Relaxed structures from a DFT study of SiH3SiH2 adsorbed on Si-terminated NbSi2(10-12) precovered with 7.8 CH3 per nm²

They can include metastable forms and reference structures, such as a clean host or a free molecule. Learned potentials proposed many of the starting structures, and made any amorphous part.

A slab (C12H41Nb27Si62), relaxed in rev-vdW-DF2 with the first 45 atoms held:
142
Lattice="14.3393 0 0 -4.658 10.7008 0 0 0 25" pbc="T T F"
Si 10.837 1.617 6
Si 6.56 2.243 6.037
Si -0.275 5.184 6
Si 9.787 5.81 6.037
Si 2.952 8.751 6
Si -1.325 9.377 6.037
Si 13.782 0.504 6.487
Si 2.67 4.071 6.487
Si 5.897 7.638 6.487
Nb 8.364 0.541 6.881
Si 4.105 1.081 6.863
Nb 11.592 4.108 6.881
Si 7.332 4.648 6.863
Nb 0.479 7.674 6.881
Si 10.559 8.215 6.863
Nb 0.284 2.986 7.313
Nb 3.511 6.553 7.313
Nb 6.738 10.12 7.313
Nb 1.702 0.082 7.744
Nb 4.929 3.648 7.744
Nb 8.156 7.215 7.744
Si 9.119 3.031 7.763
Si -1.993 6.598 7.763
Si 1.234 10.165 7.763
Si 12.238 1.901 8.138
Si 1.126 5.468 8.138
Si 4.353 9.035 8.138
Si 6.803 2.023 8.588
Si 2.526 2.649 8.626
Si 10.03 5.59 8.588
Si 5.753 6.216 8.626
Si -1.082 9.157 8.588
Si 8.981 9.783 8.626
Si 9.748 0.911 9.076
Si -1.364 4.478 9.076
Si 1.863 8.045 9.076
Nb 4.331 0.947 9.47
Si 0.071 1.487 9.451
Nb 7.558 4.514 9.47
Si 3.298 5.054 9.451
Nb 10.785 8.081 9.47
Si 6.525 8.621 9.451
Nb 10.589 3.393 9.901
Nb -0.523 6.96 9.901
Nb 2.704 10.526 9.901
Si 5.097 3.422 10.347
Nb 0.899 4.068 10.299
Si 8.309 6.965 10.319
Si -2.806 10.569 10.317
Nb 12.005 0.503 10.386
Nb 4.116 7.62 10.353
Si 8.171 2.299 10.681
Si 11.423 5.832 10.701
Si 0.296 9.424 10.679
Si 12.865 3.084 11.097
Si 6.005 5.983 11.091
Si 2.768 2.442 11.188
Si 9.12 9.541 11.232
Si 5.005 10.213 11.197
Si 1.751 6.614 11.266
Si -2.188 8.417 11.747
Si 5.697 1.347 11.768
Si 8.905 4.88 11.769
Si 10.285 1.855 12.012
Nb 3.562 4.895 12.033
Nb 6.744 8.395 12.007
Nb 0.368 1.433 12.093
Si -0.714 5.47 12.09
Si 2.39 9.061 12.061
Nb 3.325 0.173 12.414
Nb 9.801 7.305 12.371
Nb 6.545 3.817 12.502
Nb 7.945 0.8 12.77
Nb 11.222 4.276 12.809
Nb 0.05 7.996 12.779
Si 1.037 4.002 12.899
Si 12.327 1.158 13.072
Si -3.726 9.781 13.087
Si 4.481 8.964 13.164
Si 4.271 2.711 13.287
Si 7.597 6.229 13.493
Si 5.13 6.385 13.544
Si 8.867 3.087 13.573
Si -2.225 6.594 13.58
Si 0.933 10.309 13.66
Si -0.974 3.204 13.91
H 1.935 7.705 14.114
H 3.063 0.236 14.297
Si 1.825 1.368 14.278
Si 2.464 5.254 14.369
H 6.989 9.803 14.402
H 0.47 6.633 14.501
H 9.72 7.748 14.478
C 11.81 0.177 14.625
H 2.633 2.626 14.645
H 6.326 3.621 14.64
C 9.986 8.84 14.622
C 1.53 6.879 14.737
C 5.408 2.97 14.826
H 8.511 0.167 14.852
H 10.846 4.322 14.924
C 4.112 9.763 14.877
H 10.875 0.57 15.044
H 9.075 9.296 15.021
C 9.984 3.582 15.057
H 5.811 2.064 15.289
H 3.256 9.266 15.347
H 12.599 0.253 15.388
C 8.026 6.216 15.39
C -1.793 7.057 15.408
H -3.591 8.804 15.409
H 10.437 2.677 15.485
H 9.098 6.035 15.537
C 5.01 6.732 15.456
H 4.855 3.562 15.568
H -1.355 8.06 15.556
H 4.973 9.712 15.556
C 0.964 10.404 15.603
H 4.013 7.091 15.745
C -0.817 3.144 15.818
H 9.372 4.07 15.825
H -1.086 6.313 15.803
H 1.552 7.214 15.786
H 7.802 7.199 15.829
H 5.736 7.498 15.756
H 4.701 0.206 15.93
H 7.462 5.454 15.949
H 6.483 0.222 16.047
H 5.221 5.816 16.027
H -2.707 7 16.021
H 0.939 9.381 16.01
H 12.872 2.366 16.245
H 0.205 2.978 16.182
H -1.161 4.113 16.216
C 2.551 4.622 16.173
H 2.992 3.636 16.348
Si 1.46 0.639 16.531
H 1.52 4.602 16.561
H 3.099 5.364 16.773
H -2.349 10.143 16.843
H 0.051 0.269 16.876
H 1.873 1.717 17.486

A slab (C12H41Nb27Si62), relaxed in rev-vdW-DF2 with the first 45 atoms held:
142
Lattice="14.3393 0 0 -4.658 10.7008 0 0 0 25" pbc="T T F"
Si 10.837 1.617 6
Si 6.56 2.243 6.037
Si -0.275 5.184 6
Si 9.787 5.81 6.037
Si 2.952 8.751 6
Si -1.325 9.377 6.037
Si 13.782 0.504 6.487
Si 2.67 4.071 6.487
Si 5.897 7.638 6.487
Nb 8.364 0.541 6.881
Si 4.105 1.081 6.863
Nb 11.592 4.108 6.881
Si 7.332 4.648 6.863
Nb 0.479 7.674 6.881
Si 10.559 8.215 6.863
Nb 0.284 2.986 7.313
Nb 3.511 6.553 7.313
Nb 6.738 10.12 7.313
Nb 1.702 0.082 7.744
Nb 4.929 3.648 7.744
Nb 8.156 7.215 7.744
Si 9.119 3.031 7.763
Si -1.993 6.598 7.763
Si 1.234 10.165 7.763
Si 12.238 1.901 8.138
Si 1.126 5.468 8.138
Si 4.353 9.035 8.138
Si 6.803 2.023 8.588
Si 2.526 2.649 8.626
Si 10.03 5.59 8.588
Si 5.753 6.216 8.626
Si -1.082 9.157 8.588
Si 8.981 9.783 8.626
Si 9.748 0.911 9.076
Si -1.364 4.478 9.076
Si 1.863 8.045 9.076
Nb 4.331 0.947 9.47
Si 0.071 1.487 9.451
Nb 7.558 4.514 9.47
Si 3.298 5.054 9.451
Nb 10.785 8.081 9.47
Si 6.525 8.621 9.451
Nb 10.589 3.393 9.901
Nb -0.523 6.96 9.901
Nb 2.704 10.526 9.901
Si 5.097 3.422 10.347
Nb 0.899 4.067 10.299
Si 8.309 6.965 10.32
Si -2.806 10.569 10.316
Nb 12.005 0.503 10.386
Nb 4.116 7.62 10.353
Si 8.171 2.299 10.681
Si 11.423 5.832 10.701
Si 0.295 9.424 10.679
Si 12.865 3.084 11.097
Si 6.005 5.984 11.091
Si 2.768 2.443 11.187
Si 9.12 9.541 11.232
Si 5.005 10.213 11.197
Si 1.75 6.614 11.265
Si -2.187 8.417 11.747
Si 5.698 1.348 11.768
Si 8.905 4.88 11.769
Si 10.285 1.854 12.012
Nb 3.561 4.895 12.033
Nb 6.744 8.395 12.007
Nb 0.369 1.433 12.092
Si -0.714 5.469 12.089
Si 2.39 9.062 12.061
Nb 3.325 0.174 12.414
Nb 9.802 7.305 12.371
Nb 6.545 3.818 12.502
Nb 7.945 0.8 12.77
Nb 11.222 4.276 12.808
Nb 0.05 7.995 12.78
Si 1.037 4.001 12.899
Si 12.327 1.155 13.07
Si -3.726 9.782 13.087
Si 4.481 8.963 13.163
Si 4.271 2.712 13.287
Si 7.597 6.23 13.493
Si 5.13 6.383 13.545
Si 8.867 3.087 13.573
Si -2.224 6.594 13.58
Si 0.933 10.309 13.659
Si -0.975 3.202 13.909
H 1.938 7.702 14.114
H 3.062 0.234 14.296
Si 1.824 1.368 14.278
Si 2.466 5.252 14.37
H 6.993 9.798 14.399
H 0.471 6.633 14.501
H 9.726 7.747 14.479
C 11.813 0.172 14.624
H 2.636 2.625 14.643
H 6.327 3.62 14.64
C 9.99 8.839 14.623
C 1.531 6.877 14.737
C 5.409 2.97 14.826
H 8.512 0.165 14.852
H 10.845 4.322 14.925
C 4.112 9.761 14.877
H 10.876 0.564 15.042
H 9.08 9.294 15.025
C 9.984 3.581 15.057
H 5.811 2.065 15.289
H 3.255 9.264 15.346
H 12.601 0.249 15.386
C 8.028 6.219 15.391
C -1.792 7.052 15.408
H -3.584 8.805 15.407
H 10.438 2.677 15.484
H 9.1 6.036 15.537
C 5.011 6.729 15.457
H 4.856 3.563 15.567
H -1.356 8.055 15.56
H 4.972 9.71 15.556
C 0.964 10.404 15.602
H 4.014 7.09 15.746
C -0.821 3.139 15.817
H 9.371 4.068 15.825
H -1.085 6.308 15.802
H 1.552 7.213 15.786
H 7.806 7.203 15.828
H 5.738 7.494 15.758
H 4.7 0.206 15.929
H 6.482 0.223 16.047
H 7.463 5.459 15.952
H 5.22 5.812 16.028
H -2.707 6.992 16.019
H 0.939 9.381 16.009
H 12.871 2.357 16.242
H 0.201 2.978 16.183
H -1.17 4.106 16.217
C 2.552 4.619 16.174
H 2.993 3.633 16.349
Si 1.459 0.641 16.531
H 1.521 4.597 16.561
H 3.099 5.36 16.775
H -2.347 10.146 16.842
H 0.051 0.27 16.876
H 1.872 1.72 17.485

A slab (C12H41Nb27Si62), relaxed in rev-vdW-DF2 with the first 45 atoms held:
142
Lattice="14.3393 0 0 -4.658 10.7008 0 0 0 25" pbc="T T F"
Si 10.837 1.617 6
Si 6.56 2.243 6.037
Si -0.275 5.184 6
Si 9.787 5.81 6.037
Si 2.952 8.751 6
Si -1.325 9.377 6.037
Si 13.782 0.504 6.487
Si 2.67 4.071 6.487
Si 5.897 7.638 6.487
Nb 8.364 0.541 6.881
Si 4.105 1.081 6.863
Nb 11.592 4.108 6.881
Si 7.332 4.648 6.863
Nb 0.479 7.674 6.881
Si 10.559 8.215 6.863
Nb 0.284 2.986 7.313
Nb 3.511 6.553 7.313
Nb 6.738 10.12 7.313
Nb 1.702 0.082 7.744
Nb 4.929 3.648 7.744
Nb 8.156 7.215 7.744
Si 9.119 3.031 7.763
Si -1.993 6.598 7.763
Si 1.234 10.165 7.763
Si 12.238 1.901 8.138
Si 1.126 5.468 8.138
Si 4.353 9.035 8.138
Si 6.803 2.023 8.588
Si 2.526 2.649 8.626
Si 10.03 5.59 8.588
Si 5.753 6.216 8.626
Si -1.082 9.157 8.588
Si 8.981 9.783 8.626
Si 9.748 0.911 9.076
Si -1.364 4.478 9.076
Si 1.863 8.045 9.076
Nb 4.331 0.947 9.47
Si 0.071 1.487 9.451
Nb 7.558 4.514 9.47
Si 3.298 5.054 9.451
Nb 10.785 8.081 9.47
Si 6.525 8.621 9.451
Nb 10.589 3.393 9.901
Nb -0.523 6.96 9.901
Nb 2.704 10.526 9.901
Nb 12.004 0.485 10.315
Nb 0.898 4.067 10.317
Si 8.299 7.004 10.33
Nb 4.124 7.606 10.253
Si -2.789 10.566 10.313
Si 5.096 3.449 10.372
Si 8.209 2.289 10.7
Si 11.435 5.859 10.664
Si 0.35 9.415 10.679
Si 12.855 3.063 11.124
Si 2.754 2.439 11.197
Si 5.999 6.035 11.153
Si 9.171 9.557 11.215
Si 1.72 6.619 11.264
Si 4.945 10.171 11.276
Si 5.756 1.349 11.742
Si -2.157 8.418 11.728
Si 8.863 4.917 11.766
Nb 6.794 8.489 11.987
Nb 0.354 1.409 12.103
Si 10.363 1.869 12.103
Nb 3.528 4.926 12.059
Si -0.743 5.461 12.097
Si 2.47 9.05 12.171
Nb 3.381 0.153 12.394
Nb 9.84 7.321 12.354
Nb 6.489 3.883 12.568
Nb 11.17 4.378 12.739
Si 4.413 7.835 12.816
Nb 0.063 8.007 12.782
Si 12.334 0.611 12.896
Nb 7.986 0.872 12.879
Si 0.93 3.931 12.95
Si -3.664 9.781 13.091
Si 4.23 2.646 13.274
Si 8.88 3.188 13.546
Si 7.544 6.293 13.458
Si -2.183 6.606 13.611
Si 1.009 10.262 13.706
Si -1.24 2.895 13.773
Si 4.978 5.84 13.98
H 7.158 8.98 14.06
Si 1.873 1.346 14.237
C 6.998 10.097 14.21
H 3.18 0.262 14.272
H 1.97 7.64 14.254
Si 2.31 5.151 14.442
H 5.931 10.269 14.386
H 2.772 2.613 14.51
H 0.402 6.667 14.491
H 9.712 7.783 14.471
C 10.097 8.832 14.636
H 6.363 3.356 14.689
C 5.376 2.807 14.826
C 1.464 6.821 14.802
H 10.828 4.443 14.87
C 9.951 3.734 15.033
C 8.455 0.618 15.102
H 9.267 9.346 15.131
H 5.693 1.836 15.217
H 7.534 10.269 15.159
H 3.794 10.228 15.288
H 9.438 1.001 15.419
C 7.994 6.349 15.358
H -3.423 8.706 15.354
H 10.381 2.84 15.502
H 9.072 6.216 15.51
C -1.871 6.791 15.513
H 4.862 3.38 15.61
C 0.919 9.988 15.617
C -1.132 2.738 15.687
H 7.713 1.06 15.789
H 9.338 4.265 15.77
H -1.167 5.998 15.812
C 4.919 6.34 15.833
H 7.729 7.33 15.782
H -1.454 7.757 15.838
H 0.112 9.274 15.842
H 7.469 5.573 15.932
H 1.428 7.108 15.864
H -0.093 2.684 16.038
H 5.665 7.123 16.011
H 1.865 9.594 16.012
H 12.681 1.841 16.051
H -2.815 6.625 16.056
H 3.937 6.774 16.068
H 5.341 0.213 16.163
H 12.738 3.618 16.156
C 2.332 4.434 16.214
H 2.939 3.538 16.379
Si 1.578 0.63 16.506
H 1.298 4.192 16.503
H 5.113 5.508 16.526
H 0.187 0.19 16.83
H -2.173 10.172 16.788
H 2.678 5.22 16.9
H 1.934 1.714 17.473

A slab (C12H41Nb27Si62), relaxed in rev-vdW-DF2 with the first 45 atoms held:
142
Lattice="14.3393 0 0 -4.658 10.7008 0 0 0 25" pbc="T T F"
Si 10.837 1.617 6
Si 6.56 2.243 6.037
Si -0.275 5.184 6
Si 9.787 5.81 6.037
Si 2.952 8.751 6
Si -1.325 9.377 6.037
Si 13.782 0.504 6.487
Si 2.67 4.071 6.487
Si 5.897 7.638 6.487
Nb 8.364 0.541 6.881
Si 4.105 1.081 6.863
Nb 11.592 4.108 6.881
Si 7.332 4.648 6.863
Nb 0.479 7.674 6.881
Si 10.559 8.215 6.863
Nb 0.284 2.986 7.313
Nb 3.511 6.553 7.313
Nb 6.738 10.12 7.313
Nb 1.702 0.082 7.744
Nb 4.929 3.648 7.744
Nb 8.156 7.215 7.744
Si 9.119 3.031 7.763
Si -1.993 6.598 7.763
Si 1.234 10.165 7.763
Si 12.238 1.901 8.138
Si 1.126 5.468 8.138
Si 4.353 9.035 8.138
Si 6.803 2.023 8.588
Si 2.526 2.649 8.626
Si 10.03 5.59 8.588
Si 5.753 6.216 8.626
Si -1.082 9.157 8.588
Si 8.981 9.783 8.626
Si 9.748 0.911 9.076
Si -1.364 4.478 9.076
Si 1.863 8.045 9.076
Nb 4.331 0.947 9.47
Si 0.071 1.487 9.451
Nb 7.558 4.514 9.47
Si 3.298 5.054 9.451
Nb 10.785 8.081 9.47
Si 6.525 8.621 9.451
Nb 10.589 3.393 9.901
Nb -0.523 6.96 9.901
Nb 2.704 10.526 9.901
Nb 12 0.495 10.287
Si 5.088 3.425 10.336
Nb 0.887 4.063 10.317
Si 8.315 6.969 10.319
Si -2.8 10.581 10.32
Nb 4.115 7.604 10.354
Si 8.23 2.296 10.686
Si 11.428 5.858 10.686
Si 0.299 9.421 10.699
Si 5.983 5.961 11.121
Si 2.755 2.459 11.208
Si 12.838 3.076 11.171
Si 9.14 9.561 11.22
Si 4.996 10.221 11.153
Si 1.728 6.618 11.298
Si 5.707 1.346 11.746
Si -2.174 8.463 11.707
Si 8.925 4.911 11.791
Nb 3.576 4.934 12.003
Nb 6.756 8.45 11.992
Nb 0.314 1.401 12.07
Si -0.755 5.491 12.099
Si 2.421 9.063 12.102
Si 10.457 1.89 12.247
Nb 3.323 0.2 12.414
Nb 6.595 3.759 12.428
Nb 9.808 7.363 12.373
Nb 7.976 0.832 12.752
Nb 11.214 4.431 12.807
Nb 0.037 8.006 12.841
Si 12.194 0.141 12.882
Si 0.916 3.933 12.95
Si -3.734 9.801 13.135
Si 4.575 9.163 13.226
Si 4.271 2.758 13.275
Si 7.492 6.228 13.41
Si 4.995 6.641 13.492
Si 0.973 10.357 13.646
Si 12.7 2.343 13.689
Si 8.901 3.124 13.674
Si -2.268 6.749 13.723
H 1.904 7.63 14.12
Si 1.799 1.499 14.203
H 3.047 0.354 14.296
Si 2.398 5.159 14.339
H 2.804 2.7 14.438
H 0.435 6.525 14.443
H 9.432 7.843 14.444
H 6.387 3.599 14.57
C 9.771 8.909 14.622
C 1.479 6.79 14.719
H -0.576 8.664 14.732
H 8.564 0.478 14.833
C 5.429 3.029 14.795
H 8.834 9.439 14.856
C 4.414 10.171 14.862
H 11.27 4.402 15.009
C -1.429 7.97 14.999
C 11.83 5.361 15.143
H 5.423 10.382 15.247
H 5.762 2.128 15.318
C 7.906 6.13 15.303
H -2.166 8.709 15.328
H 8.958 5.84 15.429
C 4.894 6.924 15.417
H 4.913 3.703 15.492
H 10.387 8.838 15.525
C 12.791 2.18 15.599
C 9.065 3.025 15.602
H -1.551 5.08 15.605
H 3.837 9.597 15.6
C 1.158 10.423 15.579
H 3.893 7.256 15.73
H 5.622 7.683 15.735
H 9.708 2.164 15.839
H 7.283 5.403 15.842
H 1.459 7.106 15.773
H 7.769 7.117 15.769
H 13.14 1.171 15.867
H 11.224 5.922 15.874
H 5.12 5.985 15.944
H -1.079 7.394 15.867
H 1.455 9.422 15.932
H 6.559 0.436 15.96
H -0.85 2.916 16.025
H 0.183 10.665 16.026
H 11.808 2.343 16.064
H 8.075 2.841 16.051
H 9.491 3.913 16.085
C 2.562 4.557 16.151
H 3.082 3.61 16.326
Si 1.66 1.092 16.543
H 1.541 4.459 16.555
H 3.067 5.341 16.735
H -3.629 10.485 16.905
H 3.073 1.05 17.049
H 0.951 2.154 17.313

A slab (C12H41Nb27Si62), relaxed in rev-vdW-DF2 with the first 45 atoms held:
142
Lattice="14.3393 0 0 -4.658 10.7008 0 0 0 25" pbc="T T F"
Si 10.837 1.617 6
Si 6.56 2.243 6.037
Si -0.275 5.184 6
Si 9.787 5.81 6.037
Si 2.952 8.751 6
Si -1.325 9.377 6.037
Si 13.782 0.504 6.487
Si 2.67 4.071 6.487
Si 5.897 7.638 6.487
Nb 8.364 0.541 6.881
Si 4.105 1.081 6.863
Nb 11.592 4.108 6.881
Si 7.332 4.648 6.863
Nb 0.479 7.674 6.881
Si 10.559 8.215 6.863
Nb 0.284 2.986 7.313
Nb 3.511 6.553 7.313
Nb 6.738 10.12 7.313
Nb 1.702 0.082 7.744
Nb 4.929 3.648 7.744
Nb 8.156 7.215 7.744
Si 9.119 3.031 7.763
Si -1.993 6.598 7.763
Si 1.234 10.165 7.763
Si 12.238 1.901 8.138
Si 1.126 5.468 8.138
Si 4.353 9.035 8.138
Si 6.803 2.023 8.588
Si 2.526 2.649 8.626
Si 10.03 5.59 8.588
Si 5.753 6.216 8.626
Si -1.082 9.157 8.588
Si 8.981 9.783 8.626
Si 9.748 0.911 9.076
Si -1.364 4.478 9.076
Si 1.863 8.045 9.076
Nb 4.331 0.947 9.47
Si 0.071 1.487 9.451
Nb 7.558 4.514 9.47
Si 3.298 5.054 9.451
Nb 10.785 8.081 9.47
Si 6.525 8.621 9.451
Nb 10.589 3.393 9.901
Nb -0.523 6.96 9.901
Nb 2.704 10.526 9.901
Nb 12.002 0.483 10.326
Si 5.08 3.426 10.342
Nb 0.891 4.063 10.285
Si 8.323 6.997 10.329
Nb 4.118 7.611 10.297
Si -2.781 10.55 10.334
Si 8.212 2.312 10.676
Si 11.432 5.874 10.703
Si 0.299 9.431 10.7
Si 12.855 3.08 11.138
Si 2.752 2.435 11.239
Si 5.972 5.949 11.186
Si 1.743 6.651 11.168
Si 4.966 10.232 11.181
Si 9.182 9.547 11.288
Si 8.951 4.854 11.623
Si 5.675 1.319 11.735
Si -2.187 8.468 11.857
Nb 0.321 1.39 11.972
Nb 3.493 4.946 12.008
Nb 6.748 8.545 12.048
Si 10.345 1.89 12.135
Si -0.708 5.448 12.166
Si 2.507 8.996 12.206
Nb 3.335 0.214 12.442
Nb 6.622 3.744 12.447
Nb 9.815 7.241 12.467
Nb 7.976 0.867 12.743
Si 4.502 7.468 12.798
Nb 0.158 7.984 12.795
Si 12.367 0.65 12.89
Si 1.127 3.654 12.855
Nb 11.208 4.452 12.871
Si 7.41 6.372 13.181
Si 4.218 2.79 13.303
Si -3.751 9.873 13.289
Si 1.323 5.796 13.673
Si -2.129 6.784 13.697
Si -1.2 2.861 13.78
Si 4.54 9.583 13.764
Si 9.027 3.075 13.888
H 3.96 5.181 14.074
H 5.965 3.672 14.186
C 4.177 6.273 14.241
Si 0.583 10.241 14.155
H 9.734 7.351 14.344
H 7.22 9.127 14.267
C 7.269 10.245 14.367
Si 9.631 5.623 14.547
H 2.733 0.625 14.566
H 11.273 4.646 14.705
Si 7.352 4.697 14.731
H 7.622 0.489 14.794
H 5.128 6.24 14.801
H 6.342 10.609 14.825
H 6.303 1.734 14.943
H 3.397 6.667 14.902
C 3.561 0.026 15.023
C 6.526 0.666 15.018
H 0.415 7.696 14.973
H 8.065 10.41 15.104
C 3.858 2.951 15.203
C -4.031 9.709 15.191
C 0.856 8.681 15.253
H 2.823 2.666 15.442
H 1.925 8.513 15.408
H 9.383 9.169 15.412
H -1.532 9.792 15.374
H 4.009 3.996 15.504
H 10.3 1.745 15.593
C 1.35 5.463 15.577
C -1.958 6.978 15.606
H -3.232 9.116 15.646
C 9.487 2.481 15.682
C -0.91 2.569 15.656
C 4.63 9.138 15.652
H -4.045 10.699 15.675
H 4.538 2.36 15.828
H 2.083 4.685 15.819
H 3.85 0.621 15.897
H 0.119 2.239 15.869
H 0.361 5.076 15.859
H -1.278 6.185 15.949
H -1.528 7.935 15.918
H 5.487 8.477 15.855
H 12.731 1.807 16.04
H 9.767 5.841 16.032
H 3.722 8.62 15.991
H 6.521 0.391 16.089
H 6.849 4.68 16.142
H -2.908 6.844 16.136
H 8.639 2.008 16.2
H -1.113 3.498 16.208
H 1.557 6.348 16.195
H 0.375 8.9 16.22
H 9.856 3.31 16.306
H 4.741 10.048 16.261

A slab (C12H36Nb27Si60), relaxed in rev-vdW-DF2 with the first 45 atoms held:
135
Lattice="14.3393 0 0 -4.658 10.7008 0 0 0 25" pbc="T T F"
Si 10.837 1.617 6
Si 6.56 2.243 6.037
Si -0.275 5.184 6
Si 9.787 5.81 6.037
Si 2.952 8.751 6
Si -1.325 9.377 6.037
Si 13.782 0.504 6.487
Si 2.67 4.071 6.487
Si 5.897 7.638 6.487
Nb 8.364 0.541 6.881
Si 4.105 1.081 6.863
Nb 11.592 4.108 6.881
Si 7.332 4.648 6.863
Nb 0.479 7.674 6.881
Si 10.559 8.215 6.863
Nb 0.284 2.986 7.313
Nb 3.511 6.553 7.313
Nb 6.738 10.12 7.313
Nb 1.702 0.082 7.744
Nb 4.929 3.648 7.744
Nb 8.156 7.215 7.744
Si 9.119 3.031 7.763
Si -1.993 6.598 7.763
Si 1.234 10.165 7.763
Si 12.238 1.901 8.138
Si 1.126 5.468 8.138
Si 4.353 9.035 8.138
Si 6.803 2.023 8.588
Si 2.526 2.649 8.626
Si 10.03 5.59 8.588
Si 5.753 6.216 8.626
Si -1.082 9.157 8.588
Si 8.981 9.783 8.626
Si 9.748 0.911 9.076
Si -1.364 4.478 9.076
Si 1.863 8.045 9.076
Nb 4.331 0.947 9.47
Si 0.071 1.487 9.451
Nb 7.558 4.514 9.47
Si 3.298 5.054 9.451
Nb 10.785 8.081 9.47
Si 6.525 8.621 9.451
Nb 10.589 3.393 9.901
Nb -0.523 6.96 9.901
Nb 2.704 10.526 9.901
Nb 12.012 0.48 10.31
Nb 0.892 4.067 10.304
Si 8.304 7.015 10.312
Nb 4.12 7.606 10.263
Si -2.8 10.57 10.31
Si 5.11 3.446 10.364
Si 8.22 2.282 10.702
Si 11.437 5.864 10.685
Si 0.334 9.413 10.694
Si 12.839 3.074 11.142
Si 5.99 6.022 11.122
Si 2.713 2.45 11.217
Si 1.711 6.619 11.296
Si 9.187 9.582 11.306
Si 4.934 10.177 11.27
Si 5.768 1.347 11.733
Si 8.906 4.897 11.74
Si -2.214 8.467 11.761
Nb 0.326 1.412 11.981
Nb 3.565 4.93 12.048
Nb 6.78 8.498 11.957
Si 10.391 1.87 12.126
Si -0.714 5.489 12.131
Si 2.442 9.045 12.213
Nb 3.367 0.206 12.355
Nb 9.783 7.311 12.385
Nb 6.502 3.873 12.565
Nb 11.204 4.381 12.782
Si 4.404 7.83 12.844
Nb 0.015 8.005 12.82
Si 12.351 0.554 12.879
Nb 8.001 0.869 12.882
Si 0.932 3.883 12.92
Si 4.249 2.594 13.229
Si 7.495 6.297 13.276
Si -3.65 9.913 13.272
Si 8.896 3.186 13.547
Si -2.268 6.69 13.548
Si 0.969 10.276 13.745
Si -1.209 2.822 13.775
Si 5.011 5.82 13.991
H 6.934 8.911 14.011
C 7.121 10.009 14.22
Si 2.425 4.919 14.441
H 0.71 6.57 14.361
H 9.492 7.378 14.579
H 6.344 3.445 14.691
H 2.29 7.443 14.668
H 6.184 10.362 14.667
C 5.398 2.817 14.785
C 8.532 6.828 14.825
H 10.821 4.437 14.93
C 1.655 6.59 14.953
H -0.704 8.274 14.965
H 7.902 9.971 14.994
C 8.504 0.62 15.098
C 9.937 3.73 15.061
C -1.494 7.482 15.109
H 5.762 1.857 15.158
C -3.806 9.954 15.196
H 9.549 0.887 15.324
H 7.954 7.568 15.397
H 3.699 10.263 15.385
H 0.224 0.115 15.459
H 10.347 2.832 15.541
H 8.845 6.021 15.496
H 4.826 3.325 15.57
H -2.801 10.167 15.598
C -1.023 2.548 15.672
H -1.056 6.702 15.746
H -2.274 8.012 15.67
H 10.134 9.059 15.693
C 0.873 10.242 15.682
H 7.892 1.236 15.777
H 2.54 2.782 15.801
H 9.302 4.253 15.788
H -0.03 2.163 15.939
C 5.127 6.154 15.874
H 12.556 1.841 16.042
C 2.416 3.853 16.02
H 1.37 6.677 16.014
H 5.83 6.986 16.031
H 1.166 9.235 16.018
H -0.176 10.406 15.977
H 6.166 0.256 16.22
H -1.178 3.508 16.192
H 4.16 6.45 16.306
H 5.508 5.278 16.421
H 1.444 3.992 16.517
H 3.198 4.159 16.733
